Computed values

compound & symmetry & system & method & remark & volume [Å³ per atom] \\
\hline
CsSiH₃ & P2₁/m & - & DFT-LDA & - & 18.3 \\
Ca₃CoC₄ & C2/m & +0.5% biaxial strain in the (100) plane & PET-OMat-S (machine-learned potential) & doubtful: it relaxed to a cell whose proportions differ from the given one's by over 8% & 15.6 \\
CaMgSeS & Amm2 & -1.2% uniaxial strain along [010] & MACE-MPA-0 (machine-learned potential) & - & 24.3 \\
Cd₃HgTl₄Cl₄ & I4̄2m & +1.2% biaxial strain in the (001) plane & GGA-PBEsol & - & 28.2 \\
Nb3Pd & Pm-3n & - & DFT-LDA & - & 16.4 \\
LaPd₂GeSi & I4mm & - & r²SCAN & - & 18.9 \\
TaWSi2C4 & P3m1 & - & GGA-PBEsol & - & 11.7 \\
Pb₃Hg₂SSe₄ & R3m & - & HSE & - & 34.4 \\
GeSi2 & P-3m1 & - & GFN1-xTB (tight binding) & - & 22.8 \\
K₂Pd₃Se₄ & Fmmm & - & r2SCAN+D3(BJ) & - & 24.8 \\
KAgO2 & C2/c & +1% biaxial strain in the (001) plane & r2SCAN+D4 & - & 19.6 \\
Ba₄SbTe₂Cl & I4/mmm & - & vdW-DF-cx & - & 40.8 \\